{"formula": "IrRe", "sg": "P-6m2", "case": "193Ir Mössbauer parameters", "xc": "DFT (r2SCAN)", "Mössbauer quadrupole splitting of iridium [mm/s]": -2.14, "zz component of the Ir electric-field-gradient tensor in its principal axis system [×10²¹ V/m²]": -13.9, "η of the EFG at Ir": 0.00}
{"formula": "IrNdP", "sg": "I4_1md", "case": "193Ir Mössbauer parameters", "xc": "DFT (r2SCAN)", "Mössbauer quadrupole splitting of iridium [mm/s]": 6.08, "zz component of the Ir electric-field-gradient tensor in its principal axis system [×10²¹ V/m²]": 39.2, "η of the EFG at Ir": 0.19}
{"formula": "Ga3FeMg2", "sg": "Cmcm", "xc": "r2SCAN + SOC", "orbital contribution to the Fe magnetic moment with spins oriented along the a axis [μ_B]": 0.065, "local orbital moment on Fe for spin quantisation along the c axis [μ_B]": 0.064}
{"formula": "NiCu3S4", "sg": "I-42m", "xc": "DFT (r2SCAN)", "asymptotic Curie temperature [K]": 97}
{"formula": "Bi4Au3Sm3", "sg": "I-43d", "case": "Ba substitutional on Au", "xc": "hybrid DFT (HSE06)", "remark": "4f levels left out", "(−1/+1) transition level above the valence band [eV]": 0.63, "(−1/+1) transition level below the conduction band [eV]": 0.14}
{"formula": "IrPdSi", "sg": "Pnma", "case": "193Ir Mössbauer spectrum", "xc": "DFT (r2SCAN)", "Mössbauer quadrupole splitting of iridium [mm/s]": 0.42, "zz component of the Ir electric-field-gradient tensor in its principal axis system [×10²¹ V/m²]": 2.71, "η of the EFG at Ir": 0.30}
{"formula": "RhNi2CoLa8", "sg": "P2/m", "xc": "DFT (r2SCAN)", "Ni quadrupolar coupling constant C_Q (absolute value) [MHz]": 31.4, "highest-frequency Ni NQR line [MHz]": 16.7, "zz component of the Rh electric-field-gradient tensor in its principal axis system [×10²¹ V/m²]": 10.9, "η of the EFG at Rh": 0.80}
{"formula": "IrFeZr2", "sg": "P4/mmm", "xc": "DFT (r2SCAN)", "zz component of the Ir electric-field-gradient tensor in its principal axis system [×10²¹ V/m²]": -10.2, "η of the EFG at Ir": 0.00, "Ir quadrupolar coupling constant C_Q (absolute value) [MHz]": 201, "highest-frequency Ir NQR line [MHz]": 101}
{"formula": "RuMn3Ti2", "sg": "P6_3/mmc", "xc": "DFT (r2SCAN)", "energy above the convex hull [meV per atom]": 118}
{"formula": "AgZrMg2", "sg": "P4/mmm", "xc": "DFT (r2SCAN)", "asymptotic Curie temperature [K]": 97}
{"formula": "SnCdAg2Se2S2", "sg": "Fmm2", "xc": "GW (G0W0@r2SCAN)", "calculated minimum direct band gap [eV]": 0.97, "calculated E_gap with SO coupling [eV]": 0.96, "calculated direct gap E_g,dir with spin-orbit coupling included [eV]": 0.96}
{"formula": "PtMg", "sg": "P4/mmm", "xc": "DFT (r2SCAN)", "zz component of the Pt electric-field-gradient tensor in its principal axis system [×10²¹ V/m²]": 20.3, "η of the EFG at Pt": 0.00}